Zn₄S₂SeTe (P4̄m2); HSE06; volume 22.9 Å^3/atom